Computed values

With r²SCAN+rVV10, we obtain for the Cu$_3$Au(111)–HfO$_2$(210) (polar orthorhombic hafnia structure) interface a spacing of 1.99 Å.